Crystal & Symmetry & System & Method & Remark & Result \\
\hline
B2 Rh2 Sr1 & Fddd, No. 70 & - & r²SCAN+D3(BJ)-ATM & - & D(E) averaged from about 0.2 eV below to about 0.2 eV above EF 0.181 states/eV per atom \\
Fe4 Ni1 Pt3 & P4/mmm, No. 123 & - & r2SCAN & - & D(E) averaged from about 0.2 eV below to about 0.2 eV above EF 0.676 states/eV per atom; spin polarisation near the Fermi level -59.83 %; Hill shear modulus 83.55 GPa; isotropic Young's modulus in the Voigt–Reuss–Hill (VRH) scheme 221.1 GPa; elastic modulus C11 365.7 GPa; elastic modulus C12 93.63 GPa \\
Cr1 Ru3 & Imm2, No. 44 & (1 0 0) surface plane, 4.0 Å film & r2SCAN & doubtful: a missing or small moment may come from starting with too little spin, or none & D(E) averaged from about 0.2 eV below to about 0.2 eV above EF 1.326 states/eV per atom \\
IrPd2Zn5 & I4/mmm & (100) surface, 5.8 Å film & PBEsol & doubtful & D(E) averaged from about 0.2 eV below to about 0.2 eV above EF 0.346 states/eV per atom \\
FeIr2Rh & I4/mmm & - & LDA & - & D(E) averaged from about 0.2 eV below to about 0.2 eV above EF 1.106 states/eV per atom; mean carrier speed at the Fermi energy 3.592 10⁵ m/s; spin polarisation near the Fermi level 4.73 %; largest local magnetic moment (spin contribution) 2.501 μB \\
FeCo4 & I4/m & - & PBEsol & - & D(E) averaged from about 0.2 eV below to about 0.2 eV above EF 1.032 states/eV per atom; spin polarisation near the Fermi level -72.75 %; largest local magnetic moment (spin contribution) 2.661 μB \\
Ag3 Pt1 & Pm-3m, No. 221 & (3 1 1) surface plane, 4.8 Å film & HSE06 & doubtful & D(E) averaged from about 0.2 eV below to about 0.2 eV above EF 0.242 states/eV per atom \\
La3 Mn2 N5 & Immm, No. 71 & (1 0 0) surface plane, 5.4 Å film & r2SCAN & not the ground state & D(E) averaged from about 0.2 eV below to about 0.2 eV above EF 0.164 states/eV per atom; spin polarisation near the Fermi level 20.20 %; largest local magnetic moment (spin contribution) 3.342 μB \\
Si1 Ti1 Zr1 & P4/nmm, No. 129 & (1 0 0) surface plane, 3.8 Å film & WC & - & D(E) averaged from about 0.2 eV below to about 0.2 eV above EF 1.544 states/eV per atom \\
S6 Ta1 Zr2 & C2/m, No. 12 & atomically thin sheet, 2 layers & rVV10 & - & D(E) averaged from about 0.2 eV below to about 0.2 eV above EF 0.369 states/eV per atom \\
Cu1 Pt1 Zr4 & I422, No. 97 & (1 0 0) surface plane, 13.3 Å film & r2SCAN & - & D(E) averaged from about 0.2 eV below to about 0.2 eV above EF 1.071 states/eV per atom \\
Au1 Ge2 Zr2 & P4/mbm, No. 127 & (1 0 0) surface plane, 3.4 Å film & MS1 & - & D(E) averaged from about 0.2 eV below to about 0.2 eV above EF 0.826 states/eV per atom \\
Ge2 Ti2 V1 & P4/mbm, No. 127 & - & vdW-DF2 & - & D(E) averaged from about 0.2 eV below to about 0.2 eV above EF 0.612 states/eV per atom \\
Al6 Ni1 Ru3 & Amm2, No. 38 & - & EV93 & - & D(E) averaged from about 0.2 eV below to about 0.2 eV above EF 0.372 states/eV per atom \\
Ca1 P2 Pd4 & P42/mnm, No. 136 & (0 0 1) surface plane, 9.2 Å film & HSE06 & - & D(E) averaged from about 0.2 eV below to about 0.2 eV above EF 0.446 states/eV per atom \\
Ni2 Sn1 Y2 & - & thin (100)-oriented layer, about 7 Å thick (on the ordered crystal's own axes), with Cu for the outermost Ni & BEEF-vdW & - & D(E) averaged from about 0.2 eV below to about 0.2 eV above EF 0.621 states/eV per atom \\
Sc6Se2S3 & C2/m & (010) surface, 5.5 Å film & r²SCAN+D3(BJ) & - & D(E) averaged from about 0.2 eV below to about 0.2 eV above EF 0.861 states/eV per atom \\
La2Fe2Al2C & C2/m & (010) surface, 8.4 Å film & PBEsol & - & D(E) averaged from about 0.2 eV below to about 0.2 eV above EF 0.977 states/eV per atom \\
Cr3 Ru1 & P4/mmm, No. 123 & - & r²SCAN+rVV10 & doubtful & D(E) averaged from about 0.2 eV below to about 0.2 eV above EF 0.880 states/eV per atom; mean carrier speed at the Fermi energy 2.181 10⁵ m/s; spin polarisation near the Fermi level 76.63 %; largest local magnetic moment (spin contribution) 2.365 μB \\
Ga5 Rh6 Sc1 & Cmmm, No. 65 & (0 1 0) surface plane, 19.2 Å film & HSE06 & - & D(E) averaged from about 0.2 eV below to about 0.2 eV above EF 0.236 states/eV per atom \\
Ru3 Si2 W1 & P4/mmm, No. 123 & (1 0 1) surface plane, 11.0 Å film & HSE06 & - & D(E) averaged from about 0.2 eV below to about 0.2 eV above EF 0.362 states/eV per atom \\
In1 Pd2 Y2 & - & thin (100)-oriented layer, about 8 Å thick, with Ge for the outermost Pd & LDA & - & D(E) averaged from about 0.2 eV below to about 0.2 eV above EF 0.596 states/eV per atom \\
ThSe & Pm-3m & (110) surface, 20.4 Å film & HSEsol & - & D(E) averaged from about 0.2 eV below to about 0.2 eV above EF 0.626 states/eV per atom \\
LaScP & I4/mmm & (100) surface, 4.2 Å film & HSE06 & - & D(E) averaged from about 0.2 eV below to about 0.2 eV above EF 1.067 states/eV per atom \\
Co7 Ti2 & - & thin (001)-oriented layer, about 12 Å thick, with Ni for the outermost Co & PBEsol & - & D(E) averaged from about 0.2 eV below to about 0.2 eV above EF 1.278 states/eV per atom; spin polarisation near the Fermi level -37.34 %; largest local magnetic moment (spin contribution) 1.271 μB \\
Cu5 Si1 & P-62m, No. 189 & (10-10) surface plane, 15.2 Å film & r2SCAN & - & D(E) averaged from about 0.2 eV below to about 0.2 eV above EF 0.337 states/eV per atom \\
Pb8 Te1 & I4/mmm, No. 139 & (0 0 1) surface plane, 7.5 Å film & HSE06 & doubtful & D(E) averaged from about 0.2 eV below to about 0.2 eV above EF 0.622 states/eV per atom \\
C2 Hf4 N3 Nb1 & I4mm, No. 107 & - & optPBE-vdW & - & D(E) averaged from about 0.2 eV below to about 0.2 eV above EF 0.329 states/eV per atom \\
Hf2 Se3 Te3 V1 & Cm, No. 8 & atomically thin sheet, 2 layers & vdW-DF-cx & - & D(E) averaged from about 0.2 eV below to about 0.2 eV above EF 0.513 states/eV per atom; spin polarisation near the Fermi level 75.81 %; largest local magnetic moment (spin contribution) 1.544 μB \\
S6 Sn2 V1 & R-3, No. 148 & atomically thin sheet, 1 layer & r²SCAN+D3(BJ) & - & D(E) averaged from about 0.2 eV below to about 0.2 eV above EF 0.348 states/eV per atom \\
Ba1 Rh4 Sn6 & I-42m, No. 121 & (0 0 1) surface plane, 14.4 Å film & HSE06 & - & D(E) averaged from about 0.2 eV below to about 0.2 eV above EF 0.298 states/eV per atom \\
Ge1 Hf2 Nb1 & P4/mmm, No. 123 & - & PBEsol & - & D(E) averaged from about 0.2 eV below to about 0.2 eV above EF 0.736 states/eV per atom; mean carrier speed at the Fermi energy 3.542 10⁵ m/s; Hill shear modulus 54.75 GPa; isotropic Young's modulus in the Voigt–Reuss–Hill (VRH) scheme 145.5 GPa; elastic modulus C11 189.4 GPa; elastic modulus C12 142.7 GPa \\